Calculated properties

PBE run on monoclinic S2SnSr (P21/c, monoclinic), on the lattice of BaSnS2 finished: calculated minimum direct band gap = 1.316 eV
r2SCAN run on orthorhombic Mo2SSe3 (Imm2, orthorhombic), +2% biaxial strain in the (010) plane finished: calculated minimum direct band gap = 1.018 eV